Computed values

rev-vdW-DF2 gives the CCC adsorbate on Rh(111) a closest C(ads)–Rh(surf) contact of 2.00 Å and a d_C–C of the adsorbed species of 1.38 Å.